DFT results

CuGa5 intermetallic (I4/mcm, no. 140) was studied in r²SCAN, where its a-axis length equals 6.308 angstrom and its c-axis length equals 10.01 angstrom.